DFT results

a Ga dangling bond (backed by three As) with added H near the interface of Al2O3 on In0.5Ga0.5As(110), 0.8 Å into the In0.5Ga0.5As from interface 2, the lower (110) face of In0.5Ga0.5As against Al2O3 | HISS (remark: one site in one model; shallow levels aren't counted; a lower structure may be missing) | stable charge state q for EF anywhere in the In0.5Ga0.5As band gap 0.00 e